Crystal  System  Functional  Remark  Impurity segregation energy with respect to the substitutional position in bulk Cu (negative = attractive) [eV]
F segregated at the Σ5 (210)[001] symmetric tilt grain boundary in fcc Cu  substitutional at the most compressed Cu site, one solute per 0.86 nm²  DFT (r2SCAN)  this method missed its lab check  -0.29